DFT results

- Hf2ZrCo3Zn3In3 (No. 44): r²SCAN+rVV10 alloy formation enthalpy from the F-43m parent compounds ZrCoZnIn and HfCoZnIn -0.330 meV per atom